DFT results

tetragonal MnTi2O6 in P42/mnm, tetragonal, element: Mn by PBEsol+U+V (U and V by linear response) → PBEsol+U+V band gap 1.35 eV